## GaMgLa (space group P-62m, #189)
DFT (r2SCAN) results
bulk modulus B: 53 GPa

## Zr3Si2AsS3 (space group Pmmn, #59)
DFT (r2SCAN) results
bulk modulus B: 128 GPa

## CdS (space group C2/m, #12)
r²SCAN+rVV10 results
bulk modulus B: 50 GPa
experiment: CdS (wurtzite, P63mc): bulk modulus = 62.7 GPa

## Sc2HTe (space group P4/nmm, #129)
r²SCAN+rVV10 results
bulk modulus B: 65 GPa

## Y2O5C (space group C2/c, #15)
r²SCAN+D4 results
bulk modulus B: 145 GPa

## AlGaRu2Si (space group I4mm, #107)
DFT (r2SCAN) results
bulk modulus B: 212 GPa

## Sc2Ta3Hg2C4 (space group P-3m1)
DFT (r2SCAN) results
bulk modulus B: 158 GPa

## BiK2RbSe3 (space group P2_13, #198)
r²SCAN+rVV10 results
bulk modulus B: 17 GPa

## protoenstatite (MgSiO3)
DFT (r2SCAN) results
bulk modulus B: 116 GPa
experiment: bulk modulus = 112 GPa (protoenstatite, 298 K, adiabatic)

## PtCa (space group P6_3/mmc, #194)
DFT (r2SCAN) results
bulk modulus B: 72 GPa

## Ni5Co12Sc7 (space group P-43m, #215)
DFT (r2SCAN) results
bulk modulus B: 145 GPa

## Th3Sc3Zr4Pt7Au3Pb7Sn3 (space group P3m1)
r²SCAN+rVV10 results
bulk modulus B: 102 GPa